Formula	Symmetry	Functional	Result
MgZr3Fe8	R3m	DFT-r2SCAN	maximum atomic magnetic moment μ_max 2.50 μ_B; magnetic polarization J 0.96 T; absolute DOS spin polarization at EF 8 %; magnetic energy difference ΔE = E_other − EFM (lowest-energy other order) 23 meV per magnetic atom
Li2MgPt	F-43m	r2SCAN, from the optical spectrum	intraband plasma frequency 6.08 eV
RuAsP	P2/m	r2SCAN+rVV10	minimum optical phonon frequency at q = 0 161 cm⁻¹; frequency of the highest optical mode at the Γ point (LO–TO splitting included) 449 cm⁻¹; mean wavenumber of the polar vibrational modes 237 cm⁻¹
PtY2Zn	Fm-3m	anisotropic Eliashberg theory in PBEsol	critical temperature within the anisotropic Migdal–Eliashberg formalism 0.2 K